When an In atom (with a share of the trapped electrons; neighbours O at 2.14, 2.18, 2.25 and 2.31 Å; nearest metal Ga at 2.71 Å; 1.82 Å from the defect) at an O vacancy (charge 0; the missing O was bonded to 1 In and 2 Ga; nearest metals Ga at 1.7 Å, In at 1.8 Å, Ga at 2.4 Å, Ga at 3.4 Å and Ga at 3.4 Å) in In-Ga-O in the amorphous phase (In:Ga at. ratio 1:2) is calculated with DFT-r2SCAN (remark: such values missed their lab check, which had only other elements; a learned potential made the glass; it may ionize in a larger cell), the ¹¹⁵In quadrupolar coupling constant C_Q is -232 MHz and the EFG tensor asymmetry is 0.78. When the reactant complex of the gas-phase ligand exchange Al(C2H5)Cl2 + Zn(C2H5)2 → Al(C2H5)2Cl + Zn(C2H5)Cl (singlet) is calculated with ωB97X-D3(BJ), the ΔS(298 K, 1 bar) relative to separated reactants is -182.8 J/(mol K), the internuclear distance R(Al–C) of the additional bond between the two reactant fragments is 2.55 angstrom, the MBO of the extra Al–C bond between the two reactants is 0.22, the internuclear distance R(Al–H) of the additional bond between the two reactant fragments is 2.03 angstrom, the MBO of the extra Al–H bond between the two reactants is 0.13 and the sum of Hirshfeld charges on the atoms of the first reactant is -0.08 e. When the aqueous conversion of [Ce(C2H5O7P2)(OH)(H2O)4] (dodecahedral, singlet, ligand bound by 3 phosphoryl O, protonated at alcohol O and phosphoryl O) to [Ce(C2H5O7P2)(OH)(H2O)3] (pentagonal bipyramidal, singlet, ligand bound by 3 phosphoryl O, protonated at alcohol O and phosphoryl O) (balanced by liquid water; ligand, in any protonation state: 1-hydroxyethane-1,1-diphosphonate) is calculated with ωB97M-V/SMD//B3LYP-D4 with no outer waters (remark: not checked against measurements), the change in standard Gibbs free energy at 25 °C is -1.9 kJ mol⁻¹. We ran harmonic transition-state theory on rev-vdW-DF2 on *Ru(CO)<sub>5</sub> decomposition to *Ru(CO)<sub>4</sub> + *CO over the Al-terminated (100) facet of RuAl already covered by 22.3 Ru adatoms per nm² (periodic surface cell of 1.61 square nanometres) (remark: this method missed its lab check on clean surfaces' barriers; the program warned about an electronic state; the search may have missed a lower arrangement of the layer; no saddle was found on the path; may be too fast, as any rise to the separated fragments isn't counted) and found that its log10 of the reactive uptake coefficient per gas-surface collision at T = 300 °C is 0.0. We ran DFT-r2SCAN on the (W<sub>Hf</sub> + Sc<sub>Hf</sub>) complex in HfZrO<sub>4</sub> (HZO) [Pc] (polar orthorhombic phase, alternating Hf/Zr (001) layers, charge state +1) (remark: such values missed their lab check, which had only other elements) and found that its initial-state Zr 3d BE shift vs. pristine bulk (one atom, 3.0 Å from defect center) is 0.27 eV. We ran rev-vdW-DF2 on the band of the O-H stretch of weakly hydrogen-bonded OH bonded to Si (the higher in wavenumber of 2 such; 2 modes per cell) at the reacting site before the step O-SiMe3* + SiCl4 → O-SiCl3* + SiMe3Cl (earlier: SiMe3(NMe2) binds at O-H and loses NMe2 as HNMe2) on (101)-oriented alpha-cristobalite SiO<sub>2</sub> with 4.9 Q3 Si-OH surface sites per nm² (slab model with a cell area of 1.6 nm²) (remark: not checked against measurements) and found that its IR band intensity per simulation cell (electric field along the surface normal) is 1.4 km/mol. When C-site Al impurity at the 30-degree Shockley partial dislocation in C (carbon) [Fd-3m] (Burgers vector 1/6⟨112⟩, line along ⟨110⟩, glide plane (111), core structure: glide set, with its core atoms paired along the line, one defect per 10.1 Å of line) is calculated with DFT-r2SCAN (remark: this method missed its lab check in Si), the binding energy to the dislocation in charge state -1 (positive = attractive) is 2.35 eV, the binding energy to the dislocation in charge state +1 (positive = attractive) is 2.85 eV and the binding energy to the dislocation in charge state 0 (positive = attractive) is 2.64 eV. We ran DFT-HSE06 on As on Si's site next to Pt on Si's site in diamond cubic Si [Fd-3m] (net spin 1 μB at charge 0 and 2 μB at charge -1) (remark: the spin is unsure; such values missed their lab check) and found that its emission linewidth at 0 K for hole capture by the -1 charge state is 0.12 eV. When ZnEt2 adsorbed on zinc-blende ZnS(110), with one H2S for each top Zn, a third of them split into SH and H (molecularly adsorbed at 0.82 per nm²) is calculated with HSE06-D3//r2SCAN+rVV10 (remark: not checked against measurements), the E<sub>ads</sub> (negative for stable adsorption) is -0.78 eV. We ran rev-vdW-DF2 on the in-layer Co interstitial in free-standing InSe monolayer (remark: such values missed their lab check) and found that its (2+/+) defect level above the top of the valence band is -0.84 eV, its (2+/+) defect level below the bottom of the conduction band is 2.30 eV, its (+2/+1) transition level referenced to vacuum is -7.00 eV, its (+/0) defect level above the top of the valence band is 0.40 eV, its (+/0) defect level below the bottom of the conduction band is 1.07 eV and its (+1/0) transition level referenced to vacuum is -5.76 eV. When the recoil ejection of F from the surface of HF-dosed clean amorphous InGaZnO<sub>4</sub>, 6.0 HF/nm² (outward normal recoil of F (1 F-Zn, 1 F-In surface bonds, depth 0.38 Å below the top atom), cell area 1.16 nm², 0 K) is calculated with r2SCAN molecular dynamics (remark: not checked against measurements; the fragment may still share charge with the slab where its flight was stopped; a learned potential made the glass; from the kinematics of one elastic head-on hit from behind, so not a sputtering threshold), the binary-collision lower limit on the He ion energy needed for the threshold recoil is 10.4 eV, the binary-collision lower limit on the Ne ion energy needed for the threshold recoil is 6.01 eV, the binary-collision lower limit on the Ar ion energy needed for the threshold recoil is 6.88 eV, the binary-collision lower limit on the Kr ion energy needed for the threshold recoil is 9.97 eV, the binary-collision lower limit on the Xe ion energy needed for the threshold recoil is 13.6 eV and the electron beam energy at the knock-on threshold is 49.6 keV. We ran r2SCAN on r2SCAN+rVV10 geometries on a surface O atom (bonded to 2 Hf, and to Al of the adsorbate; 0.7 Å below the adsorbate-free surface's top heavy atom) beside the adsorbed product of the step O-H* + O-AlMe(OiPr)* → (O)2Al(OiPr)* + CH4 (earlier: AlMe2(OiPr) monomer binds at O-H and loses Me as CH4) on OH-terminated m-HfO<sub>2</sub>(-111) (terminal OH: 2.3 nm⁻², bridging OH: 2.3 nm⁻²) (coverage 0.76 × 10¹⁴ cm⁻²) (remark: the product may have lower forms) and found that its Bader charge on O in the ground state is -1.42 e and its Bader charge on core-ionised O, counting the hole's positive charge is -0.83 e. When a random distribution of Ti on the W sublattice of WC (tungsten carbide) [P-6m2] (11.8 defects per 100 lattice sites, i.e. 24% of the W sublattice) is calculated with DFT-PBEsol, the RMS atomic displacement from lattice sites is 0.03 angstrom and the ε₁,max over all cells, relative to the perfect crystal at equal volume, ±2 points is 0.8 %. We ran rev-vdW-DF2 on Al(CH3)2Cp adsorbed on Al/Cu-terminated θ-CuAl2(101) (remark: this method missed its lab check) and found that its formation energy (against Al(CH3)2Cp(g)) is -1.23 eV and its E<sub>f</sub> [reference phases: Al(s), CH<sub>4</sub>(g), H<sub>2</sub>(g)] is 5.81 eV. When the gas-phase protolysis W(CH3O)F5 + CH3OH → W(CH3O)2F4 + HF is calculated with CCSD(T)//ωB97X-D3(BJ) (remark: the same calculation in ωB97M-V missed its lab check on activation energies; its basis overbinds saddles with such heavy atoms, so the barrier is probably too low), the enthalpy of activation at 298 K (singlet pathway, from separated reactants) is 44.2 kJ mol⁻¹. We ran r2SCAN on HSE06 geometries on Mg on Al's site next to Zr on Al's site in wurtzite AlN [P63mc] (charge +1, spin 1/2, about Cs symmetry, nucleus: Al with 4 N at 1.89 to 1.90 Å, 2.85 Å from the atom with the most spin) (remark: rough, as it's sensitive to the k-mesh; the isotropic part lacks core polarization) and found that its ²⁷Al isotropic hyperfine coupling constant is 6.64 MHz and its axial part b of the aluminum-27 hyperfine interaction (A∥ = A<sub>iso</sub> + 2b) is 0.40 MHz. When gaseous c-C3F6O (name: hexafluoropropylene oxide) is calculated with binary-encounter-Bethe (BEB) theory on G0W0 levels//ωB97X-D3(BJ) (remark: not checked against measurements), the total electron-impact ionization cross section at 15 eV is 0.118 Å², the total electron-impact ionization cross section at 20 eV is 1.25 Å², the total electron-impact ionization cross section at 30 eV is 4.83 Å², the total electron-impact ionization cross section at 50 eV is 9.23 Å², the total electron-impact ionization cross section at 70 eV is 11.2 Å² and the total electron-impact ionization cross section at 100 eV is 12.2 Å². We ran ωB97M-V//r2SCAN+rVV10 on the reaction Ga* + F* + Si(CH3)3(OCH3)(g) → Ga(OCH3)* + SiF(CH3)3(g) at the added Ga atom (originally bonded to 6 F) on GaF<sub>3</sub>(01-12) slab with one more GaF<sub>3</sub> unit (in-plane supercell area: 2.01 nm2) (remark: not checked against measurements; a state may be metastable) and found that its energy of reaction for ligand uptake is -0.97 eV. When SiH<sub>3</sub>N(CH<sub>3</sub>)<sub>2</sub>* → SiH<sub>2</sub>N(CH<sub>3</sub>)<sub>2</sub>* + H* on the Si-terminated tetragonal WSi<sub>2</sub>(112) surface with 9.6 CO/nm² preadsorbed (periodic surface cell of 1.24 square nanometres) is calculated with RPBE//rev-vdW-DF2 (remark: the layer has a lower arrangement that the search missed; the barrier may be far too high, as the path may not begin at the reactant's lowest pose; the saddle has no imaginary mode on a rigid slab; the surface itself rearranges; counts from the reactant's rearranged layer; the search may have missed a lower arrangement of the layer; may include a further rebuilding of the surface; the layer is metastable), the E<sub>TS</sub>(covered) − E<sub>TS</sub>(clean), both relative to the gas phase is 0.82 eV. We ran HSE06 on r2SCAN geometries on an O atom (bonded to 2 Ga and 1 Zn; to 3 Ga and 1 Zn without the defect; 3.05 Å from the defect) at an O vacancy (charge 0; the missing O was bonded to 2 Ga and 1 Zn; nearest metals Ga at 1.2 Å, Ga at 1.7 Å, Zn at 2.7 Å, Ga at 3.1 Å and Zn at 3.3 Å) in Ga-Zn-O in the amorphous phase (Ga:Zn at. ratio 1:1) (remark: such values missed their lab check; a learned potential made the glass) and found that its C_Q(¹⁷O) is 4.39 MHz. When the reaction Sn(C2H5)* + 3 F* → Sn vacancy + SnF3(C2H5)(g) at a top Sn atom (originally bonded to 6 F) on SnF4(001) (1.65 nm² cell) is calculated with HSE06-D3(BJ)//r2SCAN+rVV10 (remark: not checked against measurements), the E<sub>des</sub> of the etch product is 4.37 eV. When perovskite SrZrO3 with 4 Sn for Zr in 8 formula units (one quasi-random cell, stress-free, space group P-1) is calculated with HSE06 on r2SCAN+rVV10 geometries (remark: not checked against measurements), the theoretical energy gap is 5.0 eV. When a surface O atom (bonded to H and 2 La; accepting an H bond from O; level with the adsorbate-free surface's top heavy atom) beside the adsorbed product of the step O-H* + O-AlEt2* → (O)2AlEt* + C2H6 (earlier: AlEt3 monomer binds at O-H and loses Et as C2H6) on hydroxylated hexagonal La2O3(0001), with 10.0 OH per nm² (coverage 0.83 per nm²) is calculated with r2SCAN on r2SCAN+rVV10 geometries (remark: one of several forms of this termination; the surface is metastable, as it has a lower form; the product may have lower forms; a little less sure, as it converged slowly), the Bader charge on core-ionised O, counting the hole's positive charge is -0.83 e. We ran DFT-PBEsol on Mg diffusion along the Σ17 (410)[001] symmetric tilt grain boundary in fcc Cu (remark: the same calculation in r2SCAN missed its lab check; may depend on the cell's width) and found that its E<sub>m</sub>^[001] (Mg interstitial/interstitialcy) is 1.13 eV and its E<sub>m</sub>^[1-40] (Mg interstitial/interstitialcy) is 2.17 eV. We ran DFT-HSE06 on the (F<sub>O</sub> + Al<sub>Ti</sub>) complex in anatase (titanium dioxide) (charge +1, spin 1/2, about C1 symmetry, nucleus: F with 1 Al at 1.90 Å and 2 Ti at 2.12 to 2.29 Å, part of the defect, 2.6 Å from the atom with the most spin) (remark: a lower, rearranged state exists; in a test radical the isotropic part was over 25% off the all-electron value) and found that its principal fluorine-19 hyperfine coupling closest to zero is 2.61 MHz, its intermediate-magnitude principal value of the ¹⁹F hyperfine tensor is 2.91 MHz, its largest-magnitude principal value of the ¹⁹F hyperfine tensor is 72.1 MHz and its core-polarization contribution to the isotropic ¹⁹F hyperfine constant is -14.0 MHz. When vacancy-mediated Sc diffusion in NbSi<sub>2</sub> (niobium disilicide) [P6<sub>2</sub>22] (Nb-site species + V_Nb pair, chemical-potential range cut off by elemental precipitation or spontaneous vacancies, stability against other compounds not imposed) is calculated with PBEsol on r2SCAN geometries (remark: the same calculation in r2SCAN missed its lab check; an upper bound; diffusion in real samples may be far faster), the activation energy of diffusion with equilibrium vacancies, Nb-rich is 8.75 eV and the activation energy of diffusion with equilibrium vacancies, Si-rich is 6.78 eV. When the silylation channel of the gas-phase GeH<sub>4</sub> + SiH<sub>2</sub>Cl<sub>2</sub> reaction leading to GeH<sub>3</sub>SiHCl<sub>2</sub> + H<sub>2</sub> is calculated with transition-state theory with Eckart tunneling on ωB97M-V//ωB97X-D3(BJ) (remark: not checked against measurements), the high-pressure-limit log₁₀(reaction efficiency per collision) at 100 °C is -40.5, the high-pressure-limit log₁₀(reaction efficiency per collision) at 200 °C is -32.8, the high-pressure-limit log₁₀(reaction efficiency per collision) at 300 °C is -27.7 and the high-pressure-limit log₁₀(reaction efficiency per collision) at 400 °C is -24.0. When the reaction Zn(CH3COO)* + F* + CH3COOH(g) → Zn(CH3COO)2* + HF(g) at a top Zn atom (originally bonded to 5 F) on (110) facet of ZnF<sub>2</sub> (in-plane supercell area: 1.65 nm2) is calculated with RPBE//r2SCAN+rVV10 (remark: not checked against measurements; a state may be metastable), the energy of reaction for ligand uptake is 0.62 eV. We ran DFT-HSE06 on the Co<sub>B</sub> defect in BN (boron nitride) [F-43m] (charge 0, spin 1, about Cs symmetry, nucleus: N with 3 B at 1.51 to 1.55 Å and 1 Co at 1.78 Å, 1.78 Å from the atom with the most spin, mean of 2 alike) and found that its ¹⁴N isotropic hyperfine coupling constant is 2.93 MHz, its ¹⁴N anisotropic hyperfine constant b (A∥ = a + 2b) is 2.12 MHz, its e²Qq/h (¹⁴N) is -0.95 MHz, its asymmetry parameter of the electric-field-gradient (EFG) tensor is 0.40, its Voronoi spin population of the atom is 0.060 electrons and its site-projected net spin of s character (PAW sphere) is 0.002 electrons. When an O atom (bonded to 3 In; to 4 In without the defect; 2.41 Å from the defect) at an O vacancy holding one H (charge +1; as H on metal; the missing O was bonded to 2 In, 1 Ga and 1 Zn; nearest metals Ga at 1.9 Å, Zn at 2.1 Å, In at 2.3 Å, In at 2.7 Å and In at 3.2 Å) in amorphous indium gallium zinc oxide with an atomic ratio of In:Ga:Zn = 3:2:1 is calculated with LAK on r2SCAN geometries (remark: such values missed their lab check; a learned potential made the glass), the C_Q(¹⁷O) is 4.30 MHz. We ran r2SCAN on r2SCAN+rVV10 geometries on the reaction Hf-O + H2 → Hf-H + H-O of one molecule with one Hf-O bond in HfAl<sub>2</sub>O<sub>5</sub> glass (one typical reaction site, bond length 2 Å, first shell of the attacked Hf: 7 O, of the leaving O: 1 Al and 2 Hf at 103° and 121° to the bond) (remark: barely checked against measurements; a learned potential made the glass; probably about 0.2 eV too low, to judge by coupled cluster on molecules; the search is unsure in glasses with a metal; the attacked bond doesn't fully break) and found that its relative TS energy ΔE<sub>TS</sub> (w.r.t. the gas-phase reactant and guest-free glass) is 2.33 eV. We ran r2SCAN-D4//ωB97X-D3(BJ) on the gas-phase ligand exchange Pt(acac)2 + AlI3 → Pt(acac)I + Al(acac)I2 (acac: acetylacetonate) (remark: not checked against measurements) and found that its heat of reaction ΔH at 298 K is -41.5 kJ mol⁻¹.